DFT results

- Hf2TiTe6 (R-3): r²SCAN+D3(BJ)-ATM+SOC (remark: doubtful: it includes the strain energy of another functional's geometry) formation energy -0.9 eV per atom
- Y5SiSe5 (C2/m, no. 12): SevenNet-l3i5 (machine-learned potential) formation energy -1.7 eV per atom
- ordered ZrSe0.75S0.25 (I4mm, no. 107): SOGGA formation energy -1.4 eV per atom
- ZnCoRhTa (F-43m, no. 216): PET-OMat-S (machine-learned potential) formation energy -0.4 eV per atom
- Ga2In2B2AsSb5 (Pmm2): BEEF-vdW (remark: doubtful: it includes the strain energy of another functional's geometry) formation energy 0.1 eV per atom
- V3TaTe8 (R-3m, no. 166), isolated sheet, 1 layer: r²SCAN+D3(BJ) formation energy -0.3 eV per atom
- Cu2V (Cmcm, no. 63): PBEsol formation energy 0.2 eV per atom
- HP-SnPdLa: HSE06 (remark: doubtful: it includes the strain energy of another functional's geometry) formation energy -1.1 eV per atom
- ordered HfTe1.25S0.75 (Cm, no. 8): r²SCAN+D3(BJ)-ATM (remark: doubtful: it includes the strain energy of another functional's geometry) formation energy -1.3 eV per atom
- AuCa2N (Cmcm, no. 63): r²SCAN+D4 (remark: doubtful: it includes the strain energy of another functional's geometry) formation energy -0.9 eV per atom
- Ni2Se3 (R-3c): LDA (remark: doubtful: it includes the strain energy of another functional's geometry) formation energy -0.3 eV per atom
- Ru2ScKO6 (Imm2, no. 44): PBEsol (remark: doubtful) formation energy -1.7 eV per atom
- MnMg2I6 (P-31m, no. 162): rVV10 formation energy -1.2 eV per atom
- Pb2HgBr4 (C2/m, no. 12): r2SCAN formation energy -1.0 eV per atom
- As2Se3 (C2/m, no. 12), isolated sheet, 1 layer: PET-OMat-S+D3(BJ) (machine-learned potential) formation energy 0.0 eV per atom
- MgPtAgGa (F-43m): MS-PBEl (remark: doubtful: it includes the strain energy of another functional's geometry) formation energy -0.5 eV per atom